Computed values

Q: What does PBEsol ΔSCF on r2SCAN+rVV10 geometries give for a Zr atom (bonded to 4 Cl, and to 2 O of the surface) of intact adsorbed ZrCl4 on amorphous InGaZnO4 with 6.9 OH per nm² (coverage 0.86 per nm²) (remark: its lab check passed, but had no case like this; one small patch, and a learned potential made the glass; the surface is metastable, as it has a lower form; its calibration, in a metal, may not carry over; a bond of the surface opens; less sure for a transition metal in a compound)?
A: The core-level Zr 3d5/2 binding energy (from the vacuum level of the adsorbate-free surface, calibrated to one measured line) is 186.05 eV.